Computed values

PBEsol (partly with r²SCAN force constants) + T-matrix and Boltzmann transport gives tungsten at the silicon position (WSi) in 4H-SiC (4H polytype, quasi-cubic (k) Si site, charge +2, no free-carrier scattering, 1e20 defects/cm³, averaged over directions) (remark: the same calculation in r2SCAN missed its lab check on dopants that give free carriers; the defect's scattering is probably a little low; from a small supercell, whose images affect the defect strongly) a lattice contribution to thermal conductivity at 300 K including boundary scattering with L<sub>b</sub> = 20 nm of 23.6 W/(m K), a lattice contribution to thermal conductivity at 300 K including boundary scattering with L<sub>b</sub> = 100 nm of 46.1 W/(m K) and a lattice contribution to thermal conductivity at 300 K including boundary scattering with L<sub>b</sub> = 1000 nm of 67.4 W/(m K).